Cd5Hg3Se4Te4 (Pm), substitutional arsenic impurity at the tellurium site (site 1 of 4), 1 out of 8 by PET-OMat-S (machine-learned potential) -> ΔE_sub 1.27 eV
C15 TiCo2, substitutional barium impurity at the titanium site, 1 out of 8 by r²SCAN+SOC -> ΔE_sub 4.33 eV
Hf4S2Se5Te (Pm), Sb substituting for Se (site 4 of 5), 1 in 20 by BEEF-vdW (remark: doubtful: it includes the strain energy of another functional's geometry) -> ΔE_sub 2.65 eV
Zr2NbSe6, Te substituting for Se (next to 1 Nb and 2 Zr) in a sheet, 1 in 18 by HSE06 (remark: doubtful: it includes the strain energy of another functional's geometry) -> ΔE_sub 0.73 eV
In6GaAs7 (I-4m2), Pb substituting for In (site 1 of 3), 1 in 12 by HSE06 -> ΔE_sub 1.48 eV
Mg3Ag2Al7 (R-3m), substitutional germanium impurity at the aluminum site (7-fold site), 1 out of 28 by PBEsol -> ΔE_sub 0.05 eV
CaP2N4 (Cc), substitutional antimony impurity at the phosphorus site (site 2 of 2), 1 out of 8 by LDA (remark: doubtful: it includes the strain energy of another functional's geometry) -> ΔE_sub 4.79 eV
tetradymite-type Sb2SeTe2, substitutional lithium impurity at the antimony site, 1 out of 14 by SCAN+rVV10 (remark: doubtful: it includes the strain energy of another functional's geometry) -> ΔE_sub -0.90 eV
TiO (P-62m), Pd substituting for Ti (6-fold site), 1 in 18 by PBEsol -> ΔE_sub 5.53 eV
Ca3In12Sn (P4/mmm), substitutional lead impurity at the indium site (site 3 of 5), 1 out of 24 by r2SCAN -> ΔE_sub 0.02 eV
Sc3InS6 (R3), substitutional arsenic impurity at the sulfur site (site 2 of 2), 1 out of 24 by PBEsol -> ΔE_sub 2.61 eV
YRh2Pt (C2/m), substitutional aluminum impurity at the platinum site (site 1 of 2), 1 out of 9 by PBEsol -> ΔE_sub -0.15 eV